Crystal & Space group & Case & Method & Remark & Surface formation energy [J/m^2] \\
\hline
NaPrGeTeS2 & P3m1 & (01-11) surface & r2SCAN+rVV10 & - & 0.55 \\
InGa & P4/mmm & (201) surface & GGA-PBEsol & - & 0.51 \\
Pd6PbSn & P4/mmm & (112) surface & r²SCAN & - & 1.19 \\
tetragonal Cs2AgGaBr4Cl2 & I4/mmm & (110) slab & r2SCAN+rVV10 & - & 0.23 \\
monoclinic nitryl fluoride & Cc & (001) slab & r2SCAN+rVV10 & - & 0.13 \\
cubic La3Pd3Se4 & I-43d & (210) slab & r²SCAN & - & 0.60 \\
CsRbZn2MnTe4 & Ima2 & (211) surface & r2SCAN+rVV10 & - & 0.36 \\
tetragonal selenium dioxide & P4_12_12 & (301) slab & r2SCAN+rVV10 & - & 0.30 \\
AlTi3Si3O12N & R3 & (02-21) surface & r²SCAN & may be polar & 1.45 \\
monoclinic PdSeS & Cc & (31-1) slab & r2SCAN+rVV10 & may be polar & 0.98 \\
orthorhombic Ru2InGa4Al & Pnnm & (101) slab & r²SCAN & may be polar & 1.44 \\
kagome Fe3Sn2 & R-3m & (02-21) surface & r²SCAN & perhaps lowered by a distortion & 1.15 \\
rhombohedral molybdenum trioxide & R-3 & (11-23) slab & r²SCAN & - & 0.51 \\
orthorhombic Ni5Si3 & Amm2 & (120) slab, without spin polarization & r²SCAN & - & 1.49 \\
PbY4Si3O13 & P63 & (11-22) surface & r²SCAN & - & 1.42 \\
tetragonal TaNb2HO3 & P4/mmm & (100) slab & r²SCAN & - & 1.61 \\
triclinic BP3O6N2 & P1 & (01-1) slab & r²SCAN & may be polar & 1.15 \\
rhombohedral OsIr3Al4 & R-3m & (01-18) slab & r²SCAN & - & 2.52 \\
Ba2Bi6O8Se3 & P-4m2 & (001) surface & r2SCAN+rVV10 & - & 0.53 \\
tetragonal Zn2AuGaTe4 & I-42m & (102) slab & r2SCAN+rVV10 & - & 0.40 \\
D019 Ti3In & P6_3/mmc & (30-31) slab & r²SCAN & - & 1.86 \\
tetragonal disilicon carbide & P4_32_12 & (001) slab & r²SCAN & - & 1.67 \\
rhombohedral BeSi2S & R3m & (01-12) slab & r²SCAN & may be polar & 1.07 \\
orthorhombic VWC & P2_12_12 & (112) slab & r²SCAN & - & 3.15 \\